Compound & Method & Remark & Result \\
\hline
cubic CsAu (110) on a cubic Ge (100) substrate, fit 4 & r2SCAN+rVV10 with HSE06 band edges & - & valence band step from Ge to CsAu -0.869 eV; conduction band step from Ge to CsAu -0.470 eV \\
Ruddlesden-Popper Ba$_2$ZrS$_4$ (001) on a tetragonal AlInAs$_2$ (112) [zincblende (110)] substrate & r2SCAN+rVV10 with HSE06 band edges & - & valence band step from AlInAs$_2$ to Ba$_2$ZrS$_4$ -1.04 eV; conduction band step from AlInAs$_2$ to Ba$_2$ZrS$_4$ -1.07 eV \\
rhombohedral KNdTe$_2$ (10$\bar{1}$4) on a cubic Si (110) substrate & r2SCAN+rVV10 with HSE06 band edges & 4f levels left out & valence band step from Si to KNdTe$_2$ -0.0503 eV; conduction band step from Si to KNdTe$_2$ 0.423 eV \\
perovskite LaRhO$_3$ (110) on a trigonal SiO$_2$ (10$\bar{1}$0) substrate & r2SCAN+rVV10 with HSE06 band edges & - & valence band step from SiO$_2$ to LaRhO$_3$ 3.05 eV; conduction band step from SiO$_2$ to LaRhO$_3$ -2.67 eV \\
TiO$_2$ (100) (P4$_2$/mnm) on a tetragonal MnO$_2$ (100) substrate & r2SCAN+rVV10 with HSE06 band edges & - & valence band step from MnO$_2$ to TiO$_2$ 0.00902 eV; conduction band step from MnO$_2$ to TiO$_2$ 1.61 eV \\
rhombohedral InSe (0001) on a cubic CaS (100) substrate & r2SCAN+rVV10 with HSE06 band edges & - & valence band step from CaS to InSe -0.133 eV; conduction band step from CaS to InSe -2.40 eV \\
cubic PbS (110) on a tetragonal CuAlSe$_2$ (101) substrate & r2SCAN+rVV10 with HSE06 band edges & - & valence band step from CuAlSe$_2$ to PbS 0.146 eV; conduction band step from CuAlSe$_2$ to PbS -1.72 eV \\
rhombohedral KLaS$_2$ (0001) on a hexagonal MoSe$_2$ (0001) substrate & r2SCAN+rVV10 with HSE06 band edges & - & valence band step from MoSe$_2$ to KLaS$_2$ 0.660 eV; conduction band step from MoSe$_2$ to KLaS$_2$ 2.70 eV \\
orthorhombic AlGaN$_2$ (010) [wurtzite (10-10)] on a trigonal Se (10$\bar{1}$0) substrate & r2SCAN+rVV10 with HSE06 band edges & - & valence band step from Se to AlGaN$_2$ -1.76 eV; conduction band step from Se to AlGaN$_2$ 1.06 eV \\
trigonal GeO$_2$ (10$\bar{1}$0) on a hexagonal AlN (11$\bar{2}$0) substrate & r2SCAN+rVV10 with HSE06 band edges & - & valence band step from AlN to GeO$_2$ -0.973 eV; conduction band step from AlN to GeO$_2$ -1.19 eV \\
trigonal CaMg$_2$N$_2$ (0001) on a cubic Si (111) substrate & r2SCAN+rVV10 with HSE06 band edges & - & valence band step from Si to CaMg$_2$N$_2$ -0.0403 eV; conduction band step from Si to CaMg$_2$N$_2$ 2.15 eV \\
P42/nmc HfO2(101) on C2/m MgV2O6(001), fit 2 & r2SCAN+rVV10 with HSE06 band edges & - & valence band step from MgV$_2$O$_6$ to HfO$_2$ 0.232 eV; conduction band step from MgV$_2$O$_6$ to HfO$_2$ 2.56 eV \\